Simulation summary

Q: What does transition-state theory on HSE06-D3(BJ)//r²SCAN+rVV10 with a CCSD(T) cluster correction give for the reaction (O)2SiH(NMe2)* + H2O → (O)2SiH(OH)* + HNMe2 (co-reactant's ligand exchange; following O-H* + SiH(NMe2)3 → O-SiH(NMe2)2* + HNMe2 and then O-H* + O-SiH(NMe2)2* → (O)2SiH(NMe2)* + HNMe2; the grafted Si is bonded to two O of the surface) on amorphous SiO2 with 4.1 OH per nm² (1.45 nm² cell) (remark: r2SCAN+rVV10 missed its lab check on barriers; one patch of a glass that a learned potential made)?
A: The log10(kf/s⁻¹) at 300 °C starting from the adsorbed pre-reaction complex is 5.2 and the log10(kf/s⁻¹) at 400 °C starting from the adsorbed pre-reaction complex is 6.2.

Q: What does transition-state theory on HSE06-D3(BJ)//r²SCAN+rVV10 give for the reaction P(SiH3)3(g) → P(SiH3)2* + SiH3* (dissociative adsorption; P(SiH3)2 goes to the Ge adatom and SiH3 to the Ge rest atom) at an adatom and the nearest rest atom (bare Ge and bare Ge) on clean Ge(111)-(2×2) with adatoms (1.66 nm² surface cell) (remark: r2SCAN+rVV10 missed its lab check on barriers)?
A: The lg(k/s⁻¹), adsorbed state → TS, at 300 °C is 8.3, the lg(k/s⁻¹), adsorbed state → TS, at 400 °C is 8.9 and the lg(k/s⁻¹), adsorbed state → TS, at 500 °C is 9.3.

Task: estimate the transition-state theory on rev-vdW-DF2//r²SCAN+rVV10 result for the reaction O-H* + V(NMe2)4 → O-V(NMe2)3* + HNMe2 (first ligand exchange) on monoclinic HfO2(-111) with hydroxyl coverages of 2.3 OH/nm² (terminal) and 2.3 OH/nm² (bridging) (1.31 nm² surface cell) (remark: r2SCAN+rVV10 missed its lab check on barriers; a lower path may exist).
Answer: lg(k/s⁻¹), adsorbed state → TS, at 100 °C 10.0, lg(k/s⁻¹), adsorbed state → TS, at 200 °C 10.6, lg(k/s⁻¹), adsorbed state → TS, at 300 °C 10.9 and lg(k/s⁻¹), adsorbed state → TS, at 400 °C 11.2

Task: estimate the transition-state theory on rev-vdW-DF2//r²SCAN+rVV10 result for the reaction Si-H* + Sb(OEt)3 → Si-Sb(OEt)2* + EtOH (ligand exchange on a hydrogen-ended surface) on H-terminated Si(100)-(2×1) with one H per dimer atom (1.18 nm² surface cell) (remark: not checked against measurements).
Answer: lg(k/s⁻¹), adsorbed state → TS, at 100 °C 2.1, lg(k/s⁻¹), adsorbed state → TS, at 200 °C 4.3, lg(k/s⁻¹), adsorbed state → TS, at 300 °C 5.8 and lg(k/s⁻¹), adsorbed state → TS, at 400 °C 6.8

Q: What does transition-state theory on rev-vdW-DF2//r²SCAN+rVV10 give for the etch step (*N)SiF3 + HF(g) + H2O(g) → *NH + H2O(g) + SiF4(g) (HF breaking the last Si-N back bond, with H2O as the proton's relay; once the site has reacted with 2 HF) on β-Si3N4(0001) surface with 6.0 F atoms and 6.0 NH groups per nm² (1.50 nm² surface cell) (remark: r2SCAN+rVV10 missed its lab check on barriers)?
A: The log₁₀[k(25 °C)/s⁻¹] for reaction from the adsorbed complex is -8.0, the log₁₀[k(250 °C)/s⁻¹] for reaction from the adsorbed complex is -0.2 and the log₁₀[k(600 °C)/s⁻¹] for reaction from the adsorbed complex is 3.9.